Computed values

Within r²SCAN+rVV10, the reaction NH3(g) + CH3* → NH2* + CH4(g) (exchange with a surface group; the molecule's H atom bonds to the surface group's C atom, and the rest of the molecule stays on the surface) at a surface Ga atom on GaN(10-10), clean except for one Mg in the nearest like top site not bonded to the site (a neighbouring N bears H, 1.32 nm² cell) is found to have a TS distance between the H and C atoms that become bonded of 1.29 angstrom, a R(N-H) in the transition-state geometry, bond broken of 1.54 angstrom, a R(Ga-C) in the transition-state geometry, bond broken of 2.24 angstrom and a lower bound on ν‡ (imaginary mode, absolute value) of 918 cm⁻¹.
A Li dopant on a Ga site neighboring a Si dopant on a Ga site in β-gallium oxide (in its lowest form at each charge) was studied in DFT-r2SCAN (remark: the supercell may bias an open shell's anisotropy; not checked against measurements), where its lowest eigenvalue of the elastic dipole tensor in charge state +1, with the Fermi level at the VBM (positive for lattice expansion) equals -7.6 eV, its intermediate principal value of the elastic dipole tensor (positive = expansive) for charge state +1, Fermi level at the VBM equals -2.8 eV and its maximum eigenvalue of the elastic dipole tensor P_ij for q = +1 and E_F = E_VBM (positive = expansive) equals -0.9 eV.
The reaction O-H* + Sn(tBu)(NMe2)3 → O-Sn(tBu)(NMe2)2* + HNMe2 (first ligand exchange) on non-crystalline InGaZnO₄ bearing 6.9 surface OH groups per nm² (1.16 nm² cell) was studied in r²SCAN+rVV10 (remark: this method missed its lab check on barriers; a barrierless path may exist; one patch of a glass that a learned potential made), where its E(TS) − E(adsorbed reactants) equals 0.42 eV, its relative energy of the TS (separated reactants = 0) equals -1.56 eV, its backward activation energy from the adsorbed product complex equals 0.84 eV and its overall activation energy (maximum energy increase from any state to any later state, including desorption) equals 0.58 eV.
wurtzite AlN co-doped with Ca (16.7% of cation sites) and Hf (16.7% of cation sites) ((0001) film at 0% biaxial strain, one quasi-random Al32Ca8Hf8N48 cell, uniform polarization reversal through the layered hexagonal structure) was studied in DFT-PBEsol (remark: the same calculation in r2SCAN+rVV10 missed its lab check; real films switch at far lower fields), where its intrinsic E_c from the steepest slope of the path (forward) equals 24.8 MV/cm and its intrinsic E_c from the steepest slope of the path (backward) equals 25.0 MV/cm.
Within PBEsol on HSE06 geometries, a Cu dopant on a Ge site in rutile germanium dioxide (space group P4₂/mnm, No. 136) (charge -2, spin 1/2, about C2h symmetry, nucleus: Ge with 6 O at 1.83 to 1.96 Å, 3.38 Å from the atom with the most spin, mean of 2 alike) (remark: the sign means little, as η is near 1) is found to have an e²qQ/h of ⁷³Ge of -8.57 MHz.
A Zn atom (bonded to 4 O; 2.99 Å from the defect) at an O vacancy holding two H (charge +2; as one H on metal and a hydroxyl; the missing O was bonded to 3 In and 1 Zn; nearest metals In at 2.0 Å, Zn at 2.3 Å, In at 2.4 Å, In at 2.8 Å and Zn at 2.8 Å) in non-crystalline In–Ga–Zn oxide with [In]:[Ga]:[Zn] = 2:1:3 was studied in HSE06 on r²SCAN geometries (remark: such values missed their lab check; a learned potential made the glass), where its nuclear quadrupole coupling constant C_Q of ⁶⁷Zn equals 27.9 MHz.
Within CCSD(T)//ωB97X-D3(BJ), the gas-phase dissociation BCl2(StBu) → BCl(StBu) + Cl (remark: not checked against measurements) is found to have a D_0 of 4.91 eV.
Within DFT (LDA), rutile TiO₂–GeO₂ with (101) superlattice ordering (2 and 2 cation planes in turn, stress-free, space group P21/c, the ideal rutile cell's axes, single domain at 0 K and fixed strain) (remark: the same calculation in r2SCAN+rVV10 missed its lab check; undoped rutile TiO2 comes out much too soft) is found to have a minimum principal static relative permittivity of 23.2, an intermediate principal static dielectric constant of 29.8 and a max. principal static k-value of 37.3.
the gas-phase protolysis Rh(acac)(cod) + H2O2 → Rh(OOH)(cod) + Hacac (Hacac: acetylacetone (enol), acac: acetylacetonate, cod: 1,5-cyclooctadiene) was studied in collision-limit rate theory on PBE0-D3(BJ)//ωB97X-D3(BJ) (remark: the same calculation in ωB97M-V missed its lab check on rates; no saddle was found, and the real rate may be far lower; a second search found a slower path, over a saddle), where its base-10 logarithm of an upper limit to the limiting high-pressure rate constant k_∞ in cm³ molecule⁻¹ s⁻¹ at 100 °C equals -20.8, its base-10 logarithm of an upper limit to the limiting high-pressure rate constant k_∞ in cm³ molecule⁻¹ s⁻¹ at 200 °C equals -18.0, its base-10 logarithm of an upper limit to the limiting high-pressure rate constant k_∞ in cm³ molecule⁻¹ s⁻¹ at 300 °C equals -16.2 and its base-10 logarithm of an upper limit to the limiting high-pressure rate constant k_∞ in cm³ molecule⁻¹ s⁻¹ at 400 °C equals -14.9.
the cleavage of the Si–Cl bond in the Si(SiH₃)₃–Cl cluster model of halogen-etched silicon by HF₂⁻ in aqueous solution (no further explicit waters, etchant at 1 mol/L, associative path) was studied in r²SCAN-D4/SMD//B3LYP-D4 (remark: this method missed its lab check; the change with temperature is unreliable; rough, as its top isn't a saddle; with so few waters the barrier may be far off), where its log₁₀(k_TST/s⁻¹) per bond (80 °C, [etchant] = 1 M) equals 8.4.
Within harmonic transition-state theory on r²SCAN+rVV10//rev-vdW-DF2, the reaction Si3H8* → SiH3SiH2* + SiH3* on Si-terminated C54-TiSi2(111) precovered with 3.9 (Cp) per nm² (1.82 nm² cell) (remark: the same calculation in rev-vdW-DF2 missed its lab check on clean surfaces' barriers; the layer has a lower arrangement that the search missed; the saddle has no imaginary mode on a rigid slab; the layer rearranges into a higher form than its reference, and a lower one may exist; DFT didn't follow the whole path) is found to have a log10(reaction probability per collision from the gas) at 300 °C, site blocking by the layer ignored of -25.2.
Within r²SCAN ΔSCF, a F dopant on a S site neighboring a Ta dopant on a Mo site in molybdenite (molybdenum disulfide) (space group P6₃/mmc, No. 194) (2H polytype, at the measured lattice, charge 0, atom: Ta with 1 F at 2.19 Å and 5 S at 2.41 to 2.43 Å, part of the defect) (remark: such values missed their lab check, which had only other elements; the frozen core may make Ta's shifts 10 to 20% too large) is found to have a Ta 4f core-level binding energy shift relative to substitutional Ta on the Mo site in charge state -1 of 0.83 eV, a Ta 4f BE shift due to initial-state effects, relative to the Ta-on-Mo defect at q = -1 of 0.85 eV and a core-hole screening contribution to the Ta 4f binding-energy shift with respect to substitutional Ta_Mo with charge -1 of -0.02 eV.